r2SCAN + harmonic transition-state theory run on ordinary O atom close to the interface between amorphous SiO₂ and the underlying β-Ga₂O₃(2̄01), 0.4 Å into the amorphous SiO2 from interface 1, total charge +1, reaction: O-H → H on another O, sought towards the channel's middle (remark: one path at one site in one model; only H's modes are counted, with one too many at the saddle; no tunnelling; not checked against measurements) finished: KIE (kH/kD) of the reverse reaction at 125 °C = 2.6, KIE (kH/kD) of the reverse reaction at 400 °C = 1.7